Simulation summary

- ZrWN [P4/nmm], F substituting for N, 1 in 8: r2SCAN a 3.013 Å, unit cell dimension c 9.678 Å, ⟨d⟩ from the doped site to its 6 NNs 2.429 Å, relative variation of the volume per atom 1.125 %
- B2 CoSi, substitutional Au impurity at the Co site, x_Au = 12.5%: r2SCAN a 2.819 Å, ⟨d⟩ from the doped site to its 8 NNs 2.555 Å, relative variation of the volume per atom 6.233 %